compound	system	theory	remark	molecular adsorption energy (negative if bound) [eV]
a-SiO$_2$ with a surface OH coverage of 4.1 per nm²	tricarbonyl(1,3-cyclohexadiene)ruthenium adsorbed, 1.45 nm² supercell	rev-vdW-DF2//r²SCAN+rVV10	not checked against measurements; one patch of a glass that a learned potential made; the slab has a lower form	-0.81
clean TiN(100)	bis(ethylcyclopentadienyl)ruthenium adsorbed on a full inhibitor layer of butylphosphonic acid (bound by BuPO3H2 → PC4H10O3* + ½ H2; 5.6 per nm²), less one molecule per cell,, 1.78 nm² supercell	rev-vdW-DF2//r²SCAN+rVV10	not checked against measurements	-0.54
bare Ru(0001)	trichloro(cyclopentadienyl)hafnium adsorbed on a full inhibitor layer of acetic acid (bound by AcOH → C2H3O2* + ½ H2; 7.6 per nm²), less one molecule per cell,, 1.57 nm² cell	rev-vdW-DF2//r²SCAN+rVV10	not checked against measurements	-0.34
clean W(110)	1-octanethiol adsorbed, 1.48 nm² supercell	RPBE//r²SCAN+rVV10	not checked against measurements	-0.31